Compound & Symmetry & Case & Functional & Result \\
\hline
SrMo$_{0.75}$W$_{0.25}$O$_{4}$ & I4$_{1}$/a & random-alloy phase & DFT-HSE06 & calculated band gap E$_{g}$ 5.32 eV \\
tetragonal Pt$_{2}$Si & - & - & DFT-r2SCAN & shortest Pt–Si bond length 2.47 angstrom \\
Ti2CN & P4/mmm & C and N on each other's sites, charge: 0 & DFT-r2SCAN & formation energy of a pair of neighbouring anti-site defects 0.02 eV \\
Cu$_{2}$CdGeSeS$_{3}$ & Cm & (0 1 0) surface plane, CuS-terminated, with CdGeSeS beneath, from the bulk band edges & DFT-HSE06 & E$_{vac}$ − E$_{CBM}$ 4.72 eV \\
Cu2ZnSi0.625Ge0.375S4 & Pmn21 & random alloy & DFT-HSE06 & band gap from the valence band maximum to the conduction band edge near k = (0, 0, 0.4) 2.45 eV; band gap from the valence band maximum to the conduction band edge near k = (0, 0.5, 0.34) 2.50 eV \\
Ca$_{2}$P$_{2}$S$_{6}$ & P2$_{1}$/c & substitutional Br impurity at the S site, site 4e at 0.38 0.01 0.76 & r2SCAN with HSE06 band edges & (+1/0) donor level above the valence band 2.22 eV; donor ionization energy (+1/0) 2.00 eV; acceptor ionization energy (0/-1) 2.29 eV; (0/-1) acceptor level below the conduction band 1.94 eV \\
Y2P & P-3m1 & - & r2SCAN+rVV10 & calculated band gap E$_{g}$ 0.00 eV \\
orthorhombic Co$_{2}$P & - & (1 0 1) surface plane, CoP-terminated, with Co beneath & DFT-r2SCAN & sphere-integrated magnetisation of the outermost cobalt atoms 1.44 Bohr magnetons \\